Computed values

## the gas-phase reaction Mo(EtCp)2H2 → Mo(EtCp)H2 + EtCp
a collision-limit estimate on r2SCAN-D4//PBE0-D3(BJ) results
remark: not checked against measurements; a ground state's spin is unsure
log10(k∞,max/s⁻¹) at 200 °C: -27.2
log10(k∞,max/s⁻¹) at 300 °C: -18.3
log10(k∞,max/s⁻¹) at 400 °C: -12.0

## Mg-doped tetragonal (P42/nmc) Hf<sub>0.5</sub>Zr<sub>0.5</sub>O<sub>2</sub> with Mg on 3.12% of cation sites and compensating vacancies on 1.56% of O sites, epitaxial constraint: polar phase (111), biaxial strain +2%, orientation of lowest energy for this phase, 1 SQS, Zr<sub>16</sub>Hf<sub>15</sub>MgO<sub>63</sub>
r²SCAN results
remark: the same calculation in r2SCAN+rVV10 missed its lab check; the tetragonal cell is distorted, and is tetragonal only on average
ε<sub>r</sub>^S (static, mean): 28.6
static ε<sub>zz</sub> at fixed strain, z along the film normal and the fourfold axis at about 55° to z: 27.6
smallest principal component of the clamped static dielectric tensor: 20.2
middle eigenvalue of the static dielectric tensor at fixed strain: 31.4
largest principal static ε<sub>r</sub> at constant strain: 34.1

## a-HfO<sub>2</sub> (6.7 OH/nm²), reaction [C4H9O3P]H* + MoO2Cl2 → [C4H9O3P]MoO2Cl* + HCl at a full inhibitor layer of butylphosphonic acid (bound by BuPO3H2 + OH* → PC4H10O3* + H2O; 3.3 per nm²), simulation cell cross-section 1.19 nm²
ωB97M-V//r2SCAN+rVV10 results
remark: not checked against measurements; one patch of a glass that a learned potential made; the separated products may be too high
reaction energy to the fully separated products, referenced to the separated reactants: -0.23 eV

## monoclinic Rb<sub>3</sub>Cu<sub>8</sub>S<sub>6</sub> [C2/m], r2SCAN-optimized geometry with lattice parameters b < c < a
GGA-PBEsol results
ρ<sub>0λ</sub> from the directionally averaged conductivity in the constant-mean-free-path approximation: 50.7 ×10⁻¹⁶ Ω m²

## methylated a-SiO<sub>2</sub> (SiOCH model) with 2.8 Si-CH<sub>3</sub> and 1.4 OH per nm², H2 adsorbed on a full inhibitor layer of butyl(dimethylamino)dimethylsilane (bound by SiMe2(nBu)(NMe2) + H* → SiC6H15* + C2H7N; 0.7 per nm²), simulation cell cross-section 1.45 nm²
transition-state theory on r2SCAN+rVV10 results
remark: this method missed its lab check on layers' densities and losses; one patch of a glass that a learned potential made; the slab may have a lower form
log10 of the attempt frequency for molecular desorption in s⁻¹ at 250 °C: 10.6
log10(k<sub>des</sub>/s⁻¹) for molecular desorption at 150 °C: 11.4
log10(k<sub>des</sub>/s⁻¹) for molecular desorption at 250 °C: 11.2
log10(k<sub>des</sub>/s⁻¹) for molecular desorption at 350 °C: 11.1
log10(k<sub>des</sub>/s⁻¹) for molecular desorption at 450 °C: 11.0

## fragmentation Ta(HBr)(NH<sub>2</sub>)Br(a) → Ta(NH<sub>2</sub>)Br(a) + HBr(a) on (10-11)-oriented ε-TaN with nitrogen termination
optB88-vdW//rev-vdW-DF2 results
remark: this method puts whole depositions too far uphill
surface reaction energy ΔE, each adsorbate in its own cell: -0.45 eV

## reaction CO* → C* + O* on Al-terminated θ-CuAl2(001) precovered with 10.9 O per nm², cell cross-section 1.46 nm^2
rev-vdW-DF2 results
remark: not checked against measurements; the surface itself rearranges; the layer rearranges into a higher form than its reference, and a lower one may exist; an adsorbed state may be short-lived; the layer has a lower arrangement that the search missed; may include a further rebuilding of the surface
surface reaction energy ΔE, each adsorbate in its own cell: -2.68 eV

## B-Ta2O5 [C2/c], interstitial Li
r²SCAN results
net atomic charge of Li from Bader analysis, defect charge state +1: 0.89 e

## benzotriazole adsorbed on bare α-MoO3(010), coverage 0.77 per nm², intact
r2SCAN+rVV10 results
remark: the gap nearly closes, so it's sensitive to the cell and method
E<sub>def</sub>(surface): 0.01 eV
deformation energy of the adsorbate: 0.00 eV
adsorbate-slab interaction energy, excluding deformation energies: -0.45 eV
dispersion component of the adsorption energy from the nonlocal correlation functional: -0.31 eV

## melt-quenched amorphous InGaZnO<sub>4</sub> (quench rate 270 K/ps), Ga atom (bonded to 4 O; 3.81 Å from the defect) at an O vacancy holding one H (charge +1; as H on metal; the missing O was bonded to 2 In and 2 Zn; nearest metals Zn at 1.7 Å, Zn at 2.0 Å, In at 2.1 Å, In at 3.0 Å and In at 3.5 Å)
HSE06 on r2SCAN geometries results
remark: such values missed their lab check; a learned potential made the glass
⁷¹Ga quadrupole coupling C_Q (eQV_zz/h): -19.3 MHz

## reaction HfF<sub>3</sub>Cl(g) + e⁻ → HfF<sub>2</sub>Cl(g) + F⁻(g)
CCSD(T)//ωB97X-D3(BJ) results
remark: not checked against measurements
thermodynamic threshold (T = 0 K): 3.58 eV

## bare Cu(111) versus methylated amorphous SiO<sub>2</sub> (a model of SiOCH), with 2.8 Si-CH<sub>3</sub> and 1.4 OH per nm², initial uptake of TiBr4 with no inhibitor, at 10 Pa precursor
transition-state theory on optB88-vdW//r2SCAN+rVV10 (no better than guessing on published processes) results
remark: r2SCAN+rVV10 missed its lab check on sticking probabilities; first steps on ideal surfaces, not a film's selectivity; one patch of a glass that a learned potential made; the limits are for a further step that takes 1 s or no time; the slab may have a lower form; this approach missed its lab check on selectivity; uptake on Cu(111) is rough
lower limit of the common logarithm of the Cu(111)-to-SiOCH uptake-rate ratio at 250 °C: -1.3
lower limit of the common logarithm of the Cu(111)-to-SiOCH uptake-rate ratio at 400 °C: -3.6
lower limit of the common logarithm of the Cu(111)-to-SiOCH uptake-rate ratio at 550 °C: -5.1
upper end of the range of log10(rate on Cu(111) / rate on SiOCH) for uptake at 250 °C: 2.7
upper end of the range of log10(rate on Cu(111) / rate on SiOCH) for uptake at 400 °C: 3.1
upper end of the range of log10(rate on Cu(111) / rate on SiOCH) for uptake at 550 °C: 3.3

## 4H-SiC, vacancy-nitrogen pair (V<sub>C</sub>–N<sub>C</sub>), 4H, charge state 0, S = 1/2, hexagonal and quasi-cubic C sites, approximately Cs symmetry
DD-PBE0 on HSE06 geometries results
total net spin on carbon atoms: 0.36 electrons
total net spin on nitrogen atoms: 0.00 electrons
total net spin on silicon atoms: 0.65 electrons

## clean RuAl(110), surface Ru atom (bonded to H, 6 Al and 4 Ru, and to C and Zn of the adsorbate; 0.2 Å above the adsorbate-free surface's top heavy atom; one of 2 alike) beside intact adsorbed ZnEt2, adsorbate coverage of 1.00 per nm²
r2SCAN ΔSCF on r2SCAN+rVV10 geometries results
remark: its lab check passed, but had no case like this; its calibration, in a metal, may not carry over; at best metastable, as a reacted form is lower
Ru 3d5/2 binding energy (referenced to the Fermi level, calibrated to one measured line): 278.96 eV

## polar orthorhombic (Pca21) Hf<sub>0.5</sub>Zr<sub>0.5</sub>O<sub>2</sub> with Y on 12.5% of the cation sites and Nb on 12.5% of the cation sites, σ = 0, Hf<sub>12</sub>Zr<sub>12</sub>Y<sub>4</sub>Nb<sub>4</sub>O<sub>64</sub> SQS (one configuration), homogeneous P reversal through P4_2/nmc
HSE06 on r2SCAN+rVV10 geometries results
remark: not checked against measurements
polarization switching barrier: 30.4 meV per formula unit

## cubic Ge [Fd-3m], 60° perfect dislocation, Burgers vector 1/2⟨110⟩, line along ⟨110⟩, glide plane (111), core structure: shuffle set, reconstructed, split or spread over 6 Å, dipole array with cores 18 Å apart
HSE06 on r2SCAN geometries results
remark: the same calculation in r2SCAN missed its lab check; the cell has little or no gap, so it may not be converged; a split core, whose energy depends on the cell; depends a little on where the elastic correction puts the line; an electronic state is unsure; the structures' cores lie at unlike spacings
E<sub>core</sub> − E<sub>core</sub>(lowest structure in r2SCAN): 0.066 eV/Å